DFT results

Q: What does HSE06 on r²SCAN geometries give for an O atom (neighbours Ga at 1.88 Å (which has 4 O), Ga at 1.96 Å (6 O), Ga at 2.12 Å (4 O), In at 2.24 Å (6 O); 2.52 Å from the defect) at an O vacancy holding two H (charge 0; as two H on metals; the missing O was bonded to 3 Ga; nearest metals Ga at 1.9 Å, Ga at 2.3 Å, Ga at 2.4 Å, Ga at 2.9 Å and Ga at 3.0 Å) in amorphous In-Ga mixed oxide with a molar In-to-Ga ratio of 1:2 (remark: such values missed their lab check; a learned potential made the glass; the sign means little, as η is near 1)?
A: The C_Q(¹⁷O) is -2.51 MHz and the quadrupolar asymmetry is 0.89.

Task: estimate the DFT-r2SCAN result for an O atom (bonded to 2 In and 1 Ga; 3.61 Å from the defect) at interstitial H (charge -1; as H on metal; nearest metals In at 1.8 Å, Ga at 1.9 Å, Ga at 2.3 Å, In at 2.6 Å and Ga at 3.7 Å) in In-Ga-Zn oxide (amorphous, 3:2:1 metal atomic ratio) (remark: such values missed their lab check; a learned potential made the glass; usually not the lowest form at this charge; includes a lasting rearrangement of the glass; the sign means little, as η is near 1).
Answer: C_Q(¹⁷O) -4.78 MHz and quadrupolar asymmetry 1

Q: What does DFT-r2SCAN give for an O atom (bonded to 2 Ga and 1 Zn; 3.17 Å from the defect) at an O vacancy with one H 3.5 Å away (charge -1; as H on metal; the missing O was bonded to 1 In and 2 Ga; the metals nearest to the vacant site are In at 1.5 Å, Ga at 1.7 Å, In at 2.6 Å, Ga at 2.9 Å and Ga at 3.2 Å) in In-Ga-Zn oxide (amorphous, 1:2:1 metal atomic ratio) (remark: such values missed their lab check; a learned potential made the glass; metals trap two of the electrons, and in HSE06 such forms are almost never as stable as charge +1)?
A: The C_Q(¹⁷O) is 3.74 MHz and the quadrupolar asymmetry is 0.68.

Q: What does DFT-r2SCAN give for an O atom (bonded to 1 In and 2 Ga; 2.98 Å from the defect) at an O vacancy with one H 3.7 Å away (charge -1; as H on metal; the missing O was bonded to 1 In, 1 Ga and 2 Zn; the metals nearest to the vacant site are Ga at 1.2 Å, Ga at 1.7 Å, Ga at 2.8 Å, Zn at 3.0 Å and In at 3.3 Å) in melt-quenched amorphous InGaZnO4 (quench rate 3 K/ps) (remark: such values missed their lab check; a learned potential made the glass; it may ionize in a larger cell; metals trap two of the electrons, and in HSE06 such forms are almost never as stable as charge +1)?
A: The C_Q(¹⁷O) is 3.99 MHz and the quadrupolar asymmetry is 0.34.

Q: What does HSE06 on r²SCAN geometries give for an O atom (bonded to 1 Ga and 3 Zn; 3.63 Å from the defect) at an O vacancy (charge +2; the missing O was bonded to 2 Ga and 1 Zn; nearest metals Ga at 3.0 Å, Zn at 3.0 Å, Ga at 3.0 Å, Ga at 3.0 Å and Ga at 3.7 Å) in amorphous Ga-Zn mixed oxide with a molar Ga-to-Zn ratio of 1:1 (remark: such values missed their lab check; a learned potential made the glass; includes a lasting rearrangement of the glass)?
A: The C_Q(¹⁷O) is -3.72 MHz.

Task: estimate the DFT-r2SCAN result for an O atom (bonded to 1 In, 1 Ga and 2 Zn; 2.90 Å from the defect) at an O vacancy (charge +2; the missing O was bonded to 2 Ga and 1 Zn; nearest metals Ga at 2.0 Å, Zn at 2.1 Å, Zn at 2.7 Å, Ga at 3.2 Å and Ga at 3.2 Å) in In-Ga-Zn oxide (amorphous, 2:3:1 metal atomic ratio) (remark: such values missed their lab check; a learned potential made the glass; includes a lasting rearrangement of the glass).
Answer: C_Q(¹⁷O) 3.50 MHz and quadrupolar asymmetry 0.50

Q: What does DFT-r2SCAN give for an O atom (bonded to 1 In and 3 Zn; 2.85 Å from the defect) at an O vacancy with one H 3.7 Å away (charge -1; as H on metal; the missing O was bonded to 4 Zn; the metals nearest to the vacant site are Zn at 1.3 Å, Zn at 1.7 Å, Zn at 1.7 Å, Zn at 2.8 Å and In at 3.3 Å) in amorphous In-Zn mixed oxide with a molar In-to-Zn ratio of 1:3 (remark: such values missed their lab check; a learned potential made the glass; it may ionize in a larger cell; metals trap two of the electrons, and in HSE06 such forms are almost never as stable as charge +1; includes a lasting rearrangement of the glass)?
A: The C_Q(¹⁷O) is 2.33 MHz and the quadrupolar asymmetry is 0.41.

Q: What does HSE06 on r²SCAN geometries give for an O atom (bonded to 4 Zn; 3.67 Å from the defect) at an O vacancy (charge 0; the missing O was bonded to 4 Zn; nearest metals Zn at 1.4 Å, Zn at 1.4 Å, Zn at 1.7 Å, Zn at 3.1 Å and Zn at 3.4 Å) in amorphous Ga-Zn oxide (Ga:Zn = 1:2) (remark: such values missed their lab check; a learned potential made the glass)?
A: The C_Q(¹⁷O) is 2.41 MHz.

Q: What does HSE06 on r²SCAN geometries give for an O atom (bonded to 3 Ga at 1.81 to 1.95 Å) in amorphous In-Ga mixed oxide with a molar In-to-Ga ratio of 1:5 (undefected host, quenched structure no. 4) (remark: such values missed their lab check; a learned potential made the glass)?
A: The C_Q(¹⁷O) is 4.84 MHz.

Task: estimate the DFT-r2SCAN result for an O atom (of a hydroxyl; neighbours Zn at 2.00 Å (which has 4 O), Zn at 2.00 Å (4 O), Zn at 2.20 Å (3 O); H at 0.994 Å; 0.99 Å from the defect) at interstitial H (charge -1; as a hydroxyl; nearest metals Zn at 2.3 Å, Zn at 2.3 Å, Zn at 2.4 Å, Zn at 2.6 Å and Zn at 2.9 Å) in amorphous Ga-Zn mixed oxide with a molar Ga-to-Zn ratio of 1:5 (remark: such values missed their lab check; a learned potential made the glass; it may ionize in a larger cell; metals trap two of the electrons, and in HSE06 such forms are almost never as stable as charge +1; includes a lasting rearrangement of the glass).
Answer: C_Q(¹⁷O) -4.70 MHz and quadrupolar asymmetry 0.12

Q: What does HSE06 on r²SCAN geometries give for an O atom (bonded to 4 In; 3.82 Å from the defect) at interstitial H (charge -1; as a hydroxyl; nearest metals In at 2.6 Å, In at 2.7 Å, In at 2.7 Å, In at 2.7 Å and In at 2.9 Å) in am-In2O3 (remark: such values missed their lab check; a learned potential made the glass; it may ionize in a larger cell; metals trap two of the electrons, and in HSE06 such forms are almost never as stable as charge +1)?
A: The C_Q(¹⁷O) is -1.03 MHz.

Q: What does HSE06 on r²SCAN geometries give for an O atom (bonded to 3 Ga; 2.70 Å from the defect) at an O vacancy with one H 2.5 Å away (charge -1; as H on metal; the missing O was bonded to 3 Ga; the metals nearest to the vacant site are Ga at 1.1 Å, Ga at 1.6 Å, Ga at 2.5 Å, Ga at 3.1 Å and Ga at 3.4 Å) in am-Ga2O3 (remark: such values missed their lab check; a learned potential made the glass; metals trap two of the electrons)?
A: The C_Q(¹⁷O) is 5.95 MHz.

Q: What does DFT-r2SCAN give for an O atom (bonded to 1 In and 3 Zn; 3.14 Å from the defect) at an O vacancy with one H 2.3 Å away (charge -1; as H on metal; the missing O was bonded to 1 In and 3 Zn; the metals nearest to the vacant site are In at 1.9 Å, Zn at 2.0 Å, Zn at 2.2 Å, Zn at 2.2 Å and In at 3.0 Å) in amorphous In-Zn mixed oxide with a molar In-to-Zn ratio of 1:1 (remark: such values missed their lab check; a learned potential made the glass; it may ionize in a larger cell; metals trap two of the electrons, and in HSE06 such forms are almost never as stable as charge +1)?
A: The C_Q(¹⁷O) is -1.97 MHz and the quadrupolar asymmetry is 0.69.

Task: estimate the DFT-r2SCAN result for an O atom (bonded to 1 In and 2 Zn at 1.84 to 2.05 Å) in In-Ga-Zn oxide (amorphous, 1:3:6 metal atomic ratio) (undefected host, quenched structure no. 8) (remark: such values missed their lab check; a learned potential made the glass).
Answer: C_Q(¹⁷O) 5.14 MHz and quadrupolar asymmetry 0.61

Q: What does DFT-r2SCAN give for an O atom (bonded to 4 Zn; 3.94 Å from the defect) at interstitial H (charge -1; as a hydroxyl; nearest metals Zn at 2.5 Å, Zn at 2.6 Å, Ga at 2.6 Å, Zn at 2.7 Å and Zn at 3.0 Å) in In-Ga-Zn oxide (amorphous, 5:1:6 metal atomic ratio) (remark: such values missed their lab check; a learned potential made the glass; it may ionize in a larger cell; metals trap two of the electrons, and in HSE06 such forms are almost never as stable as charge +1; includes a lasting rearrangement of the glass)?
A: The C_Q(¹⁷O) is -2.01 MHz and the quadrupolar asymmetry is 0.25.

Q: What does DFT-r2SCAN give for an O atom (bonded to 3 Ga at 1.81 to 1.92 Å) in amorphous Ga-Zn mixed oxide with a molar Ga-to-Zn ratio of 5:1 (undefected host, quenched structure no. 7) (remark: such values missed their lab check; a learned potential made the glass)?
A: The C_Q(¹⁷O) is 4.81 MHz and the quadrupolar asymmetry is 0.47.